Calculated properties

RPBE//rev-vdW-DF2 predicts that the reaction Si3H8* → SiH3SiH2* + SiH3* on Ru/Si-terminated CsCl-type RuSi(110) precovered with 7.2 Cl per nm² (periodic surface cell of 0.97 square nanometres) (remark: the surface itself rearranges; the layer rearranges into a higher form than its reference, and a lower one may exist; the clean surface was searched harder than the layer; only an estimate, as no saddle converged) has a transition-state energy relative to that on the clean surface, both referenced to the gas phase of 1.71 eV.
HSE06 on r2SCAN geometries predicts that a Zn atom (bonded to 4 O; 3.83 Å from the defect) at an O vacancy holding one H (charge +1; as H on metal; the missing O was bonded to 3 Ga; nearest metals Ga at 1.8 Å, Ga at 1.9 Å, Ga at 2.5 Å, Zn at 3.4 Å and Zn at 3.6 Å) in amorphous Ga-Zn oxide (Ga:Zn = 1:2) (remark: such values missed their lab check; a learned potential made the glass; includes a lasting rearrangement of the glass) has a C_Q (e²qQ/h) of ⁶⁷Zn of 28.2 MHz.
r2SCAN meta-GGA predicts that an O vacancy holding one H (charge 0; as H on metal; the missing O was bonded to 2 In and 1 Zn; nearest metals In at 2.1 Å, In at 2.2 Å, Zn at 2.8 Å, In at 3.5 Å and Zn at 3.7 Å) in amorphous In-Zn oxide (In:Zn = 2:1) (remark: not checked against measurements; a learned potential made the glass; it may ionize in a larger cell; this form is never the stable one in HSE06) has a standard deviation of the complete electron paramagnetic resonance line shape from hyperfine coupling to indium, gallium and hydrogen nuclei of 497.5 mT, a standard deviation σ of the entire In, Ga and H hyperfine pattern in ESR after removing the nucleus with the largest contribution of 29.3 mT and a spin-density participation ratio normalised to a cell of about 170 atoms of 0.035.
DD-PBE0 on HSE06 geometries gives Ru on a lattice site (Ru_{C}) in diamond (C) (charge -1, spin 1/2, about C3v symmetry, nucleus: C with 4 C at 1.50 to 1.56 Å and 1 Ru at 2.47 Å, 2.47 Å from the atom with the most spin, mean of 3 alike) an isotropic ¹³C hyperfine coupling constant of -8.63 MHz, an anisotropic ¹³C HFC A_aniso (A∥ = A_iso + 2A_aniso) of -0.76 MHz and a N↑ − N↓ in the atom's Voronoi cell of 0.010 electrons.
transition-state theory on r2SCAN+rVV10 gives one H2 molecule in vitreous SnO2 (at one cell's bottleneck, in a ring of 4 Sn and 4 O atoms, centred 1.6 Å from the nearest atom of the undisturbed glass, closest contact H to O 1.79 Å) (remark: not checked against measurements; a learned potential made the glass; for the intact gas, which may also react with the glass; uncertain by an order of magnitude or more; a real film may be far more permeable) a log10 permeability coefficient (mol m⁻¹ s⁻¹ Pa⁻¹) for that cell at 25 °C, dilute gas of -66.7, a log10 permeability coefficient (mol m⁻¹ s⁻¹ Pa⁻¹) for that cell at 200 °C, dilute gas of -47.0 and a log10 permeability coefficient (mol m⁻¹ s⁻¹ Pa⁻¹) for that cell at 400 °C, dilute gas of -37.0.
r2SCAN meta-GGA gives a Zn atom (bonded to 4 O; 3.93 Å from the defect) at an O vacancy holding one H (charge +1; as H on metal; the missing O was bonded to 1 Ga and 2 Zn; nearest metals Zn at 1.6 Å, Zn at 1.9 Å, Ga at 2.8 Å, Ga at 3.2 Å and Ga at 3.4 Å) in a-GaZnO (Ga:Zn = 1:1) (remark: not checked against measurements; a learned potential made the glass; includes a lasting rearrangement of the glass; without the cell's charged background, about 0.2 eV higher per unit of positive charge; with the core hole its sign may differ) an initial-state zinc 1s core-electron binding energy minus its mean value in the film without defects of 0.48 eV and an initial-state contribution to the Zn 1s binding energy shift, referenced to the same atom with no defect present of -0.01 eV.
HSE06 on r2SCAN geometries predicts that an O atom (bonded to 3 Ga; 3.69 Å from the defect) at an O vacancy holding one H (charge +1; as H on metal; the missing O was bonded to 3 Ga; nearest metals Ga at 1.9 Å, Ga at 1.9 Å, Ga at 2.2 Å, Ga at 3.2 Å and Ga at 3.4 Å) in amorphous-phase Ga2O3 (remark: such values missed their lab check; a learned potential made the glass) has a ¹⁷O C_Q of 6.96 MHz.
HSE06 on r2SCAN+rVV10 geometries gives Si- and Ti-codoped o-ZrO2 (Pca2₁), Si at 3.12% and Ti at 3.12% of the cation sublattice (all stresses relaxed to zero, one SQS model Zr30SiTiO64, homogeneous (not domain-wall) switching with polar and spacer layers swapped) (remark: the polar phase is strongly distorted) a theoretical E_gap (at the transition state) of 4.96 eV.
r2SCAN on r2SCAN+rVV10 geometries predicts that intact adsorbed SiI4 on (2×2)-O/Ru(0001) (0.25 ML, hcp hollow) (coverage 0.99 × 10¹⁴ cm⁻²) (remark: at best metastable, as a reacted form is lower) has a Φ (with adsorbate) of 4.86 eV.
r2SCAN+rVV10 on rescaled r2SCAN geometries predicts that Cl bound to the Ru vacancy in RuTi (Pm-3m) (remark: not checked against measurements) has a log₁₀ cv for 50% Cl trapping at 100 °C (cv in vacancies per host atom) of -65.5, a log₁₀ cv for 50% Cl trapping at 400 °C (cv in vacancies per host atom) of -36.8 and a log₁₀ cv for 50% Cl trapping at 800 °C (cv in vacancies per host atom) of -23.5.
PBEsol on HSE06 geometries predicts that Sb on N's site in wurtzite AlN (P63mc) (charge -1, spin 1/2, about Cs symmetry, nucleus: Al with 4 N at 1.86 to 1.90 Å, 4.92 Å from the atom with the most spin, mean of 2 alike) (remark: the sign means little, as η is near 1) has a ²⁷Al CQ of -1.93 MHz.
HSE06 on r2SCAN geometries gives an O atom (bonded to 1 In and 3 Zn; 3.41 Å from the defect) at an O vacancy (charge +2; the missing O was bonded to 2 In and 2 Zn; nearest metals Zn at 2.2 Å, In at 2.5 Å, In at 2.6 Å, Zn at 2.7 Å and Zn at 3.1 Å) in a-InZnO (In:Zn = 1:2) (remark: such values missed their lab check; a learned potential made the glass) a ¹⁷O C_Q of -1.20 MHz.
HISS predicts that a complex of Al incorporated on the Si sublattice and F at an interstitial site (Al_{Si}–F_{i}) in alpha-quartz SiO2 (spin state with total moment 1 μB for defect charge -1 and 0 μB for defect charge -2) (remark: it has rearranged away from the named sites; the pair isn't bound at some charges; such values missed their lab check) has a relaxation energy in charge state -1, from the equilibrium geometry of charge state -2 of 1.77 eV, a Huang–Rhys factor in charge state -1, starting from the geometry of charge state -2 of 42, an effective phonon frequency ħΩ for charge state -1 in the -1/-2 configuration coordinate diagram of 37 meV, a relaxation energy in charge state -2, from the equilibrium geometry of charge state -1 of 2.12 eV, a Huang–Rhys factor in charge state -2, starting from the geometry of charge state -1 of 50 and an effective phonon frequency ħΩ for charge state -2 in the -1/-2 configuration coordinate diagram of 38 meV.
harmonic transition-state theory on r2SCAN+rVV10//rev-vdW-DF2 gives Ti(CH3)Cl3* + SiCl3* -> Ti(CH3)Cl2* + SiCl4* on Si/Ti-terminated Ti5Si3 (0001) (remark: the same calculation in rev-vdW-DF2 missed its lab check on barriers; run without spin, with rev-vdW-DF2's change with spin added; the program warned about an electronic state; the path may rise further; only an estimate, as no saddle converged) a log10 of the forward rate constant in s⁻¹ at 200 °C, per site at unit coverages of -28.4, a log10 of the forward rate constant in s⁻¹ at 300 °C, per site at unit coverages of -20.8, a log10 of the forward rate constant in s⁻¹ at 400 °C, per site at unit coverages of -15.5 and a 300 °C reverse rate constant per site at unit coverages, log10(k/s⁻¹) of -16.3.
r2SCAN+rVV10 gives Pt incorporated on the Zn sublattice (Pt_{Zn}) in sphalerite ZnTe a shortest Pt–Te bond length, q = -1 of 2.62 Å, a Pt dopant offset from the lattice site at q = -1 of 0.10 Å, a shortest Pt–Te bond length, q = -2 of 2.58 Å and a Pt dopant offset from the lattice site at q = -2 of 0.02 Å.
ωB97M-V/SMD//B3LYP-D4 predicts that the first transition state in the aqueous cleavage of the Si-C bond of Si(OSiH3)(OH)2-CH3 (a cluster model of a low-k organosilicate) by water (helped by NH3) (3 further explicit waters, etchant at 1 mol/L, associative path; at this point: Si-O forms and H transfer) has a Wiberg bond index of the Si–C bond to the leaving group of 0.77, an IAO net charge q(Si) of the central atom of 1.77 e, an intrinsic atomic orbital (IAO) charge of the departing carbon of -0.92 e and a Wiberg bond order of the Si–O bond being formed of 0.38.
DD-PBE0 on HSE06 geometries predicts that C on N's site next to interstitial H in BN (F-43m) (charge -1, spin 1/2, about Cs symmetry, nucleus: N with 4 B at 1.54 to 1.58 Å, 3.65 Å from the atom with the most spin) (remark: this charge is never the stable one) has an isotropic hyperfine parameter A_iso of ¹⁴N of 18.1 MHz, an axial part b of the ¹⁴N hyperfine interaction (A∥ = a_iso + 2b) of 0.63 MHz, a CQ(¹⁴N) of -0.44 MHz and a N↑ − N↓ in the atom's Voronoi cell of 0.016 electrons.
one-shot HSE06 on r2SCAN+rVV10 orbitals and geometries predicts that an unsupported 6-cation-layer (100) slab cleaved from ferroelectric o-HfO2 (Pca21) (c as the polar axis, uptake of 1 HCl per surface in a 25 Å² cell) (remark: not checked against measurements; the bare film is only metastable) has an integral adsorption energy per HCl, starting from the uncovered film (negative for exothermic uptake) of -1.358 eV.
r2SCAN+rVV10 + harmonic transition-state theory on rescaled r2SCAN geometries and vibrations gives interstitial B diffusion in Nb4N3 (I4/mmm) (kick-out of N by B, fastest direction, within the (001) plane) (remark: not checked against measurements; a lower path may have been missed) a log₁₀ D (D in m²/s) at 100 °C of -65.6, a log₁₀ D (D in m²/s) at 400 °C of -38.7, a log₁₀ D (D in m²/s) at 800 °C of -26.2, a diffusion activation energy Q (from the slope of the Arrhenius plot at 400 °C) of 4.48 eV and a log10 D0 (D0 in m²/s, T = 400 °C) of -5.1.
DFT (PBEsol) predicts that Ru solute at the fcc Ir Σ3 (111)[1-10] STGB (coherent twin) (1.3 solute atoms/nm²) (remark: the same calculation in r2SCAN missed its lab check; the solute's site lies off the boundary plane) has a min. E_seg, E(most stable segregation site) − E(most stable site in bulk Ir) of -0.04 eV.
binary-encounter-Bethe (BEB) theory on G0W0 levels//ωB97X-D3(BJ) predicts that gaseous SnMe2(NH2)2 (name: diamidodimethyltin) (remark: not checked against measurements) has an electron-impact ionisation rate coefficient for Maxwellian electrons at kT = 2 eV of 4.9e-16 m³/s, an electron-impact ionisation rate coefficient for Maxwellian electrons at kT = 3 eV of 3.8e-15 m³/s, an electron-impact ionisation rate coefficient for Maxwellian electrons at kT = 5 eV of 2.4e-14 m³/s and an electron-impact ionisation rate coefficient for Maxwellian electrons at kT = 10 eV of 1.2e-13 m³/s.
a mean-field microkinetic model on r2SCAN+rVV10//rev-vdW-DF2 (worse than guessing on published processes) predicts that thermal ALD of ScSi on Sc/Si-terminated ScSi(010) (axes c < a < b) from Sc(Me-amd)Cp2, then SiH4, then H2 (doses: 10 Pa for 2 s then 100 Pa for 10 s then 100 Pa for 10 s, with 5 s purges, Me-amd: N,N'-dimethylacetamidinate) (remark: this model missed its lab check; the model has no silicide that is richer in Si; the precursor already loosens a ligand as it lands; the model has no sink for the precursor's carbon, so any that stays limits growth; saturation is unsure, as dense layers rebuild the surface; no growth of ScSi, with solid SiC favoured; that may be false, as this functional puts deposition too far uphill) has a net growth per cycle of scandium at a deposition temperature of 100 °C of 0.00 atoms/nm², a net growth per cycle of scandium at a deposition temperature of 200 °C of 0.00 atoms/nm², a net growth per cycle of scandium at a deposition temperature of 300 °C of 0.00 atoms/nm² and a net growth per cycle of scandium at a deposition temperature of 400 °C of 0.00 atoms/nm².
DD-PBE0 on HSE06 geometries gives Co incorporated on the Hf sublattice (Co_{Hf}) in ordered Hf0.5Zr0.5O2 (Pc) (polar orthorhombic phase, Hf and Zr in alternate (001) planes, charge 0, spin 5/2, about C1 symmetry, nucleus: Hf with 7 O at 2.01 to 2.35 Å, 3.97 Å from the atom with the most spin) (remark: a lower, rearranged state exists) a N↑ − N↓ in the atom's Voronoi cell of -0.008 electrons.
DD-RSH-CAM gives Mo incorporated on the Si sublattice (Mo_{Si}) in Si2CN4 (Aea2) a shortest Mo–N bond length, q = +2 of 1.80 Å, a Mo dopant offset from the lattice site at q = +2 of 0.04 Å, a shortest Mo–N bond length, q = +1 of 1.86 Å, a Mo dopant offset from the lattice site at q = +1 of 0.12 Å, a shortest Mo–N bond length, q = 0 of 1.91 Å and a Mo dopant offset from the lattice site at q = 0 of 0.23 Å.